Calculated properties

When the reaction SiMe3(NEt2) → C7H18NSi* + H* (by C-H scission, with the H going to the surface's N; SiMe3(NEt2) = (diethylamino)trimethylsilane) on clean TiN(100) surface (supercell area of 1.16 nm²) is calculated with RPBE//r2SCAN+rVV10 (remark: r2SCAN+rVV10 missed its lab check on barriers), the activation barrier from the adsorbed state is 1.53 eV and the TS energy relative to separated reactants is 2.41 eV.
When the reaction Si(nPr)(OMe)3 → Si(nPr)(OMe)2* + OMe* (Si(nPr)(OMe)3 = trimethoxy(propyl)silane) on amorphous Ta2O5 with 4.7 OH per nm² (1.27 nm² cell) is calculated with rev-vdW-DF2//r2SCAN+rVV10 (remark: r2SCAN+rVV10 missed its lab check on barriers; one patch of a glass that a learned potential made; the slab has a lower form), the activation barrier from the adsorbed state is 0.71 eV and the TS energy relative to separated reactants is -0.62 eV.
We ran HSE06-D3(BJ)//r2SCAN+rVV10 on the reaction O-[C4H12NSi]* + Mo(NtBu)2(NMe2)2 → O-Mo(NtBu)2(NMe2)* + [C4H12NSi]NMe2 (Mo(NtBu)2(NMe2)2 = bis(tert-butylimido)bis(dimethylamido)molybdenum) at a full inhibitor layer of bis(dimethylamino)dimethylsilane (bound by SiMe2(NMe2)2 + H* → SiC4H12N* + C2H7N; 1.8 per nm²) on a-Al2O3 (7.2 OH/nm²) (supercell area of 1.11 nm²) (remark: not checked against measurements; a higher saddle may lie on the way; an unconfirmed saddle; crowded by its periodic images; one patch of a glass that a learned potential made; the slab has a lower form) and found that its activation barrier from the adsorbed state is 3.70 eV.
We ran ωB97M-V//r2SCAN+rVV10 on the reaction O-H* + O-Sn(NMe2)3* → (O)2Sn(NMe2)2* + HNMe2 (later ligand exchange; following O-H* + Sn(NMe2)4 → O-Sn(NMe2)3* + HNMe2; the grafted Sn is bonded to one O of the surface) on amorphous SiO2 with 4.1 OH per nm² (1.45 nm² cell) (remark: r2SCAN+rVV10 missed its lab check on barriers; one patch of a glass that a learned potential made) and found that its ΔE‡ is 0.50 eV, its reverse activation barrier measured from the adsorbed final state is 0.97 eV and its Ea,overall incl. desorption (largest energy increase from any state to a later one) is 0.91 eV.
We ran r2SCAN on r2SCAN+rVV10 geometries on the reaction Si-H + H2O → Si-OH + H2 of one molecule with one Si-H bond in amorphous Si:H at 10 at.% H concentration (cell composition H12Si108) (at the bond with the most stable TS found) (remark: barely checked against measurements; a learned potential made the glass; probably about 0.2 eV too low, to judge by coupled cluster on molecules) and found that its ETS − E(lowest state of the molecule beside the bond) is 1.63 eV.
When the reaction SiH3CH3(g) → SiH2CH3* + H* (dissociative adsorption) at the two atoms of one dimer (bare Si and bare Si) on adsorbate-free Si(001)-(2×1) with one C atom immediately below the reaction site (surface supercell of 2.36 nm²) is calculated with HSE06-D3(BJ)//r2SCAN+rVV10 (remark: r2SCAN+rVV10 missed its lab check on barriers), the activation energy from the adsorbed state is 0.33 eV, the transition state energy with respect to the isolated reactants is -0.44 eV and the reverse activation energy is 2.17 eV.
When the reaction GaCl3(g) + H* → GaCl2* + HCl(g) (exchange with a surface group; the two bonds swap partners) at a surface Si atom on Si(001)-(2×1):H (surface supercell of 2.36 nm²) is calculated with rev-vdW-DF2//r2SCAN+rVV10 (remark: not checked against measurements), the activation energy from the adsorbed state is 1.12 eV, the transition state energy with respect to the isolated reactants is 0.52 eV, the reverse activation barrier measured from the adsorbed final state is 0.74 eV and the Ea,overall incl. desorption (largest energy increase from any state to a later one) is 1.12 eV.
When the reaction O-H* + ZrCl4 → O-ZrCl3* + HCl (first ligand exchange) on OH/H-terminated Ge(100)-(2×1), one of each per dimer, with all OH groups on the same side of the dimer row (surface supercell of 1.28 nm²) is calculated with rev-vdW-DF2//r2SCAN+rVV10 (remark: r2SCAN+rVV10 missed its lab check on barriers), the activation energy from the adsorbed state is 0.79 eV, the transition state energy with respect to the isolated reactants is -0.61 eV, the reverse activation barrier measured from the adsorbed final state is 0.09 eV and the Ea,overall incl. desorption (largest energy increase from any state to a later one) is 0.81 eV.
When the etch step (*Ge)2SiF2 + HF(g) + H2O(g) → (*Ge)SiF3 + *GeH + H2O(g) (HF breaking the Si-Ge back bond, with H2O as the proton's relay; once the site has reacted with 1 HF) on Si0.5Ge0.5(100)-(2×1), with one H on each dimer atom (four-coordinate silicon site, initial bond distances 1.60 and 1.60 Å to fluorine, 2.37 and 2.37 Å to germanium, 1.22 nm² cell) is calculated with ωB97M-V//r2SCAN+rVV10 (remark: r2SCAN+rVV10 missed its lab check on barriers; a higher saddle may lie on the way; one random arrangement of the alloy; the saddle covers only a later part of the step), the activation energy from the adsorbed state is 1.26 eV and the TS energy relative to separated reactants is 0.45 eV.
We ran r2SCAN+rVV10 on the reaction AlMe2(OiPr) → AlMe(OiPr)* + Me* (AlMe2(OiPr) = isopropoxodimethylaluminium) on clean copper (111) surface (supercell area of 0.88 nm²) (remark: this method missed its lab check on barriers) and found that its activation barrier from the adsorbed state is 0.32 eV and its TS energy relative to separated reactants is -1.24 eV.
We ran rev-vdW-DF2//r2SCAN+rVV10 on the reaction AlH3(NMe3) → AlH2(NMe3)* + H* (AlH3(NMe3) = trihydrido(trimethylamine)aluminium) on clean ruthenium (0001) surface (supercell area of 1.01 nm²) (remark: r2SCAN+rVV10 missed its lab check on barriers) and found that its activation barrier from the adsorbed state is 0.10 eV and its TS energy relative to separated reactants is -3.99 eV.
We ran optB88-vdW//r2SCAN+rVV10 on the reaction Hf(NEtMe)4 → Hf(NEtMe)3* + NEtMe* (Hf(NEtMe)4 = tetrakis(ethylmethylamido)hafnium) at a full inhibitor layer of butanethiol (bound by BuSH → C4H9* + S* + ½ H2; 2.7 per nm²) on clean tungsten (110) surface (supercell area of 1.48 nm²) (remark: not checked against measurements; its electronic state is in doubt; the inhibitors move aside, over an unknown barrier) and found that its activation barrier from the adsorbed state is 2.21 eV.